DFT results

Q: What does r2SCAN meta-GGA give for Ti3Co2Zn (P4/mmm)?
A: The Bader volume averaged over Ti sites is 10.6 Å^3, the Bader volume averaged over Co sites is 17.2 Å^3 and the Bader volume averaged over Zn sites is 17.9 Å^3.

Q: What does r2SCAN meta-GGA give for RhS4Y5 (I4/mmm)?
A: The Bader volume averaged over Y sites is 15.3 Å^3, the Bader volume averaged over Rh sites is 31.1 Å^3 and the Bader volume averaged over S sites is 27.2 Å^3.

Task: estimate the r2SCAN meta-GGA result for barium hexafluoroiridate(IV) (R-3).
Answer: Bader volume averaged over Ba sites 23.0 Å^3, Bader volume averaged over Ir sites 12.1 Å^3 and Bader volume averaged over F sites 13.2 Å^3

Q: What does r2SCAN+rVV10 give for Bi2La4SeTe (P2/m)?
A: The Bader volume averaged over La sites is 24.8 Å^3, the Bader volume averaged over Bi sites is 45.5 Å^3, the Bader volume averaged over Te sites is 42.6 Å^3 and the Bader volume averaged over Se sites is 36.3 Å^3.

Task: estimate the r2SCAN+rVV10 result for ClHILa (P6_3mc).
Answer: Bader volume averaged over La sites 20.4 Å^3, Bader volume averaged over H sites 8.8 Å^3, Bader volume averaged over I sites 43.6 Å^3 and Bader volume averaged over Cl sites 31.5 Å^3

Q: What does r2SCAN meta-GGA give for V6Mo5Ge (Immm)?
A: The Bader volume averaged over V sites is 10.7 Å^3, the Bader volume averaged over Mo sites is 17.7 Å^3 and the Bader volume averaged over Ge sites is 17.9 Å^3.

Task: estimate the r2SCAN meta-GGA result for BiNb3O9 (P2_1/m).
Answer: Bader volume averaged over Bi sites 16.8 Å^3, Bader volume averaged over Nb sites 9.1 Å^3 and Bader volume averaged over O sites 13.7 Å^3

Q: What does r2SCAN meta-GGA give for LaIr2GaSn (P4/nmm)?
A: The Bader volume averaged over La sites is 21.4 Å^3, the Bader volume averaged over Ir sites is 24.3 Å^3, the Bader volume averaged over Ga sites is 14.2 Å^3 and the Bader volume averaged over Sn sites is 18.4 Å^3.